{"formula": "clean (0001) facet of Ru", "case": "reaction [C8H17S]* + RuO4 → [C8H17S]ORuO3* at a full inhibitor layer of 1-octanethiol (bound by OctSH → C8H17S* + ½ H2; 5.7 per nm²), 1.57 nm² supercell", "xc": "r2SCAN+rVV10", "remark": "not checked against measurements; the top may be a constrained point on the way into the layer", "transition-state energy relative to the separated reactants [eV]": 0.09}
{"formula": "amorphous SiO₂ with 4.1×10¹⁴ OH/cm²", "case": "reaction O-[C3H9Si]* + Al(iBu)3 → O-Al(iBu)2* + [C3H9Si]iBu (Al(iBu)3 = triisobutylaluminium) at a full inhibitor layer of (dimethylamino)trimethylsilane (bound by SiMe3(NMe2) + H* → SiC3H9* + C2H7N; 2.8 per nm²), 1.45 nm² supercell", "xc": "HSE06-D3(BJ)//r2SCAN+rVV10", "remark": "not checked against measurements; from a constrained structure, not a true saddle; one patch of a glass that a learned potential made; the slab has a lower form", "transition-state energy relative to the separated reactants [eV]": 1.68, "Ea from the adsorbed state [eV]": 2.50}
{"formula": "bare Cu(111)", "case": "reaction Ru(tmm)(CO)3 → Ru(tmm)(CO)2* + CO* (Ru(tmm)(CO)3 = tricarbonyl(trimethylenemethane)ruthenium) at a full inhibitor layer of isopropanol (bound by iPrOH → C3H7O* + ½ H2; 3.4 per nm²), less one molecule per cell,, 1.48 nm² cell", "xc": "optB88-vdW//r2SCAN+rVV10", "remark": "not checked against measurements; the inhibitors move aside, over an unknown barrier; the top may be a constrained point on the way into the layer", "transition-state energy relative to the separated reactants [eV]": 0.12, "inhibitor-induced shift in transition-state energy (inhibited minus uninhibited surface, each at its best site) [eV]": 0.16}
{"formula": "aminated (001) surface of monoclinic HfO₂ with bridging NH₂ and OH densities of 3.8 and 3.8 nm⁻², respectively", "case": "reaction N-H* + Ru(EtCp)2 → N-Ru(EtCp)* + EtCpH (Ru(EtCp)2 = bis(ethylcyclopentadienyl)ruthenium), 1.06 nm² supercell", "xc": "ωB97M-V//r2SCAN+rVV10", "remark": "r2SCAN+rVV10 missed its lab check on barriers; the slab has a lower form", "transition-state energy relative to the separated reactants [eV]": 1.73}
{"formula": "hydroxylated monoclinic ZrO2(-111), with 4.5 bridging OH per nm², carrying the product of O-H* + Ru(EtCp)(NC4H4) → O-Ru(EtCp)* + pyrrole", "case": "reaction Ru(EtCp)* + H2 → RuH(EtCp)* + H* (with that H on an atom that held the fragment), 1.33 nm² supercell", "xc": "optB88-vdW//r2SCAN+rVV10", "remark": "not checked against measurements; a barrierless path may exist; the precursor's own reaction is doubtful", "transition-state energy relative to the separated reactants [eV]": 0.55}
{"formula": "bare W(110)", "case": "reaction C4H9S* + NH3 → BuSH + NH2* at a full inhibitor layer of butanethiol (bound by BuSH → C4H9S* + ½ H2; 6.1 per nm²), 1.48 nm² cell", "xc": "r2SCAN+rVV10", "remark": "this method missed its lab check on layers' densities and losses", "transition-state energy relative to the separated reactants [eV]": 1.18, "reaction energy to the adsorbed products, relative to the separated reactants [eV]": 0.49, "net reaction energy with reactants and products at infinite separation [eV]": 1.70, "product desorption energy [eV]": 1.21}
{"formula": "hydroxylated wurtzite ZnO(0001) (5.6 bridging OH/nm²)", "case": "reaction MoCl5 → MoCl4* + Cl* at a full inhibitor layer of aniline (bound by aniline + OH* → C6H6N* + H2O; 4.9 per nm²), less one molecule per cell,, 1.44 nm² supercell", "xc": "rev-vdW-DF2//r2SCAN+rVV10", "remark": "not checked against measurements; the inhibitors move aside, over an unknown barrier; the polar slab has an unscreened field; the top may be a constrained point on the way into the layer; the top of the way in, as none of the reaction's own was located", "transition-state energy relative to the separated reactants [eV]": -0.19, "inhibitor-induced shift in transition-state energy (inhibited minus uninhibited surface, each at its best site) [eV]": 3.58}
{"formula": "bare TiN(100)", "case": "reaction HfCl4 → HfCl3* + Cl* at a full inhibitor layer of butanal (bound by butanal → C4H7O* + ½ H2; 5.6 per nm²), less one molecule per cell,, 1.78 nm² cell", "xc": "r2SCAN+rVV10", "remark": "not checked against measurements; from a constrained structure, not a true saddle; other bonds change too; the top may be a constrained point on the way into the layer", "transition-state energy relative to the separated reactants [eV]": 0.16, "inhibitor-induced shift in transition-state energy (inhibited minus uninhibited surface, each at its best site) [eV]": 2.21}
{"formula": "clean (0001) facet of Co", "case": "reaction Ru(tmm)(CO)3 → Ru(tmm)(CO)3* (between the inhibitors; Ru(tmm)(CO)3 = tricarbonyl(trimethylenemethane)ruthenium) at a full inhibitor layer of trimethoxy(propyl)silane (bound by Si(nPr)(OMe)3 → SiC6H15O3* + ½ H2; 1.4 per nm²), 1.47 nm² supercell", "xc": "optB88-vdW//r2SCAN+rVV10", "remark": "not checked against measurements; the top may be a constrained point on the way into the layer", "transition-state energy relative to the separated reactants [eV]": 0.06, "Ea from the adsorbed state [eV]": 0.73}
{"formula": "H-covered Si₀.₅Ge₀.₅(100)-(2×1) in which both atoms of every dimer carry one H each", "case": "reaction Ge-H* + MoOCl4 → Ge-Cl* + MoHOCl3, 1.22 nm² supercell", "xc": "HSE06-D3(BJ)//r2SCAN+rVV10", "remark": "r2SCAN+rVV10 missed its lab check on barriers; one random arrangement of the alloy", "transition-state energy relative to the separated reactants [eV]": -0.22}
{"formula": "amorphous WO3 with 4.1 OH per nm² (a model of tungsten's native oxide)", "case": "reaction O-H* + Mo(PhEt)2 → O-Mo(PhEt)(PhEt·H)* (Mo(PhEt)2 = bis(ethylbenzene)molybdenum), 1.46 nm² cell", "xc": "rev-vdW-DF2//r2SCAN+rVV10", "remark": "r2SCAN+rVV10 missed its lab check on barriers; a lower path may exist; a spin crossing wasn't calculated; one patch of a glass that a learned potential made; the path was followed in a higher electronic state", "transition-state energy relative to the separated reactants [eV]": -0.41}
{"formula": "native oxide of Co metal (wurtzite CoO(0001) model, 5.7 bridging OH groups per nm²)", "case": "reaction O-H* + MoO2Cl2 → O-MoO2Cl* + HCl at a full inhibitor layer of butylphosphonic acid (bound by BuPO3H2 → PC4H10O3* + H*; 2.8 per nm²), less one molecule per cell,, 1.40 nm² supercell", "xc": "optB88-vdW//r2SCAN+rVV10", "remark": "not checked against measurements; this method nearly closes the oxide's gap", "transition-state energy relative to the separated reactants [eV]": -1.38, "Ea from the adsorbed state [eV]": 0.72, "inhibitor-induced shift in transition-state energy (inhibited minus uninhibited surface, each at its best site) [eV]": 0.05, "reaction energy to the adsorbed products, relative to the separated reactants [eV]": -1.54, "net reaction energy with reactants and products at infinite separation [eV]": -1.10}